Simulation summary

the (11-20) ordered Cd₀.₅Zn₀.₅O surface (space group P3m1) (6.9 Å film) was studied in PBE+D3(BJ), where its CBM depth below vacuum equals 4.92 eV.

the (110) TiNiSi surface (space group F-43m) (7.9 Å film) was studied in DFT (r2SCAN), where its CBM depth below vacuum equals 3.98 eV.